DFT results

At the rev-vdW-DF2 level, Cl/Ir(111) adlayer system with atomic Cl (1.03 nm² cell) shows a work function Φ at 15.5 nm⁻² of 5.05 eV and an average net Bader charge on each adsorbate at 15.5 nm^-2 of -0.17 e.
At the r²SCAN on HSE06 geometries level, iron at an interstitial site in α-alumina (No. 167) (charge +3, spin 1/2, about Ci symmetry, nucleus: Fe with 6 O at 1.88 to 1.89 Å and 2 Al at 2.27 Å, part of the defect and with the most spin) shows a N↑ − N↓ in the atom's Voronoi cell of 0.932 electrons.